First-principles data

At the Boltzmann equation in the hybrid HSE06 level, zircon (ZrSiO4) (temperature: 300) shows an average lattice thermal conductivity at 300 K from the Boltzmann transport equation (HSE06) of 20.85 W/(m K), a lowest directional lattice thermal conductivity at 300 K from the Boltzmann transport equation with HSE06 of 19.45 W/(m K), a highest-to-lowest directional ratio of lattice thermal conductivity κ_l at 300 K obtained by solving the BTE with HSE06 of 1.22, an average phonon linewidth as a percentage of frequency at 300 K from a BTE calculation at the HSE06 level of 0.90 % and a relative coherence contribution to the lattice thermal conductivity at 300 K (BTE, HSE06) of 1.94 %. In the lab, ZrSiO4 (I41/amd) shows a thermal conductivity of 5.1 W/(m K) (zircon, 298 K).

According to Boltzmann equation in the hybrid HSE06, KLa2Ga3GeAs4O2 (P21/m, #11) (temperature: 300) has an average lattice thermal conductivity at 300 K from the Boltzmann transport equation (HSE06) of 5.03 W/(m K), a lowest directional lattice thermal conductivity at 300 K from the Boltzmann transport equation with HSE06 of 2.13 W/(m K), a highest-to-lowest directional ratio of lattice thermal conductivity κ_l at 300 K obtained by solving the BTE with HSE06 of 3.23, an average phonon linewidth as a percentage of frequency at 300 K from a BTE calculation at the HSE06 level of 1.23 % and a relative coherence contribution to the lattice thermal conductivity at 300 K (BTE, HSE06) of 5.67 %.

At the Boltzmann equation in the hybrid HSE06 level, CrF2 (P42/mnm) (temperature: 300) (remark: without scattering by spins) shows an average lattice thermal conductivity at 300 K from the Boltzmann transport equation (HSE06) of 8.87 W/(m K), a phonon thermal conductivity κ_ph at 300 K in the direction of poorest heat conduction, calculated with HSE06 of 2.55 W/(m K) and a HSE06 anisotropy ratio (max/min) of the lattice thermal conductivity at 300 K of 8.4.

At the Boltzmann equation in the hybrid HSE06 level, Sc2Al4WO12 (R-3, #148) (temperature: 300) shows an average lattice thermal conductivity at 300 K from the Boltzmann transport equation (HSE06) of 10.56 W/(m K), a lowest directional lattice thermal conductivity at 300 K from the Boltzmann transport equation with HSE06 of 10.47 W/(m K), a highest-to-lowest directional ratio of lattice thermal conductivity κ_l at 300 K obtained by solving the BTE with HSE06 of 1.03, an average phonon linewidth as a percentage of frequency at 300 K from a BTE calculation at the HSE06 level of 1.25 % and a relative coherence contribution to the lattice thermal conductivity at 300 K (BTE, HSE06) of 6.08 %.